Calculated properties

At the r2SCAN+rVV10 level, the reaction OH* + EtSH → SEt* + H2O (surface group's replacement) on amorphous InGaZnO4 with 6.9 OH per nm² (1.16 nm² cell) (remark: one patch of a glass that a learned potential made) shows a H-O distance at the transition state (a bond that the reaction forms) of 1.22 Å, a Ga-S distance at the transition state (a bond that the reaction forms) of 2.53 Å, a S-H distance at the transition state (a bond that the reaction breaks) of 1.64 Å, a Ga-O distance at the transition state (a bond that the reaction breaks) of 1.86 Å and a lower bound on the transition state's imaginary frequency of 585 cm-1.